1. hydroxylated bixbyite In₂O₃(111) surface with 3.4 bridging OH groups per nm², S atom (in CH3O3S; bonded to 3 O and C) of the adsorbed product of the step OH* + MeSO3H → O3SMe* + H2O, coverage = 0.56/nm2: PBEsol ΔSCF on r²SCAN+rVV10 geometries (remark: not checked against measurements; the product may have lower forms) E_B(S 2p3/2) − E_B(S 2p3/2, S bonded to 3 O and C in gas-phase MeSO3H) -1.66 eV